Computed values

## O$_{2}$ on a Ge(100)-(2×1) slab whose dimers each hold one SH and one H, with all SH on the same side of the row, coverage 0.78 per nm², reacted: 2 of its O on 1 Ge, inserted into a surface bond, and in the surface 1 Ge-Ge bond opened
rev-vdW-DF2//r2SCAN+rVV10 results
remark: not checked against measurements; other products may be lower
reactive adsorption energy from the gas (negative if exothermic): -1.46 eV

## pristine In$_{0.5}$Ga$_{0.5}$As(110), O atom (bonded to Mo, and to Ga of the surface) of intact adsorbed MoO2Cl2, adsorbate coverage of 0.69 per nm²
r2SCAN+rVV10 results
remark: the alloy is an ordered stand-in
bond length O-Mo: 1.74 Å
bond length O-Ga (to the surface): 2.06 Å
height above the adsorbate-free surface's top heavy atom: 0.7 Å

## six-coordinate site of α-AlF$_{3}$(01$\bar{1}$2), ligand transfer F* + HBr → Br* + HF, which hands Br to a top Al atom (originally bonded to 6 F), 1.92 nm² surface cell
transition-state theory on ωB97M-V//r2SCAN+rVV10 results
remark: r2SCAN+rVV10 missed its lab check on barriers; a higher saddle may lie on the way; a lower path may exist; the products lie above the transition state
log10 of the rate of crossing the barrier in s⁻¹ (from the gas at 1 Torr, per free site, 150 °C): -2.4
log10 of the rate of crossing the barrier in s⁻¹ (from the gas at 1 Torr, per free site, 250 °C): -1.5
log10 of the rate of crossing the barrier in s⁻¹ (from the gas at 1 Torr, per free site, 350 °C): -0.9
log10 of the rate constant of crossing the barrier in s⁻¹ (from the adsorbed state, 150 °C): -1.1
log10 of the rate constant of crossing the barrier in s⁻¹ (from the adsorbed state, 250 °C): 1.6
log10 of the rate constant of crossing the barrier in s⁻¹ (from the adsorbed state, 350 °C): 3.5

## amorphous Si3N4 with 4.3 NH2 and 4.3 NH per nm², etch step (*N)2SiF2 + HCl(g) → (*N)SiClF2 + *NH (HCl breaking the Si-N back bond; once the site has reacted with 1 HF), at the Si that starts bonded to F at 1.59, F at 1.60, N at 1.71 and N at 1.73 Å, whose 1.71 Å bond breaks, 1.16 nm² cell
HSE06-D3(BJ)//r2SCAN+rVV10 results
remark: not checked against measurements; its edge-sharing tetrahedra may be unusually reactive; one patch of a glass that a learned potential made; one site of one small amorphous model; the surface is metastable, as it has a lower form
reaction energy (from the separated reactants to the product): -0.35 eV

## monoclinic hafnium dioxide (P2$_{1}$/c), Sn$_{Hf}$–Li$_{i}$ complex, overall spin moment 0 μB when the defect charge is +1, 1 μB when it is 0
DD-r2SCAN results
remark: one charge is never the lowest (negative U); such values missed their lab check
relaxation energy (charge +1, from the geometry of charge 0): 1.51 eV
Huang Rhys factor (charge +1, from the geometry of charge 0): 30
effective phonon energy (charge +1, along the +1/0 configuration coordinate): 46 meV
effective phonon energy (charge 0, along the +1/0 configuration coordinate): 40 meV

## (101) face of α-cristobalite (SiO$_{2}$) bearing 4.9 single silanols (≡Si–OH) per square nanometre, reaction Ge-O-H* + InMe3 → Ge-O-InMe2* + CH4 (next cycle's ligand exchange; following O-H* + GeCl4 → O-GeCl3* + HCl and then O-GeCl3* + H2O → O-GeCl2(OH)* + HCl and then O-GeCl2(OH)* + H2O → O-GeCl(OH)2* + HCl and then O-GeCl(OH)2* + H2O → O-Ge(OH)3* + HCl; the grafted Ge is bonded to one O of the surface), 1.63 nm² supercell
HSE06-D3(BJ)//r2SCAN+rVV10 results
lowest unoccupied level of the slab (after the step, with any gaseous product gone, relative to vacuum): -1.68 eV

## gas-phase dissociation BMe2(NC4H8) → BMe(NC4H8) + CH3, ligand: pyrrolidino
B2GP-PLYP-D3(BJ)//ωB97X-D3(BJ) results
remark: not checked against measurements
bond dissociation energy at 0 K: 4.31 eV

## oxygen vacancy (V_O) in amorphous indium zinc oxide with In:Zn = 1:3, independent structural model 3 with 153 atoms
HISS + transition-state theory with r2SCAN prefactors results
remark: a learned potential made the glass; not checked against measurements
log10 of the defect's diffusivity in cm²/s (charge +2, at 100 °C): -26.0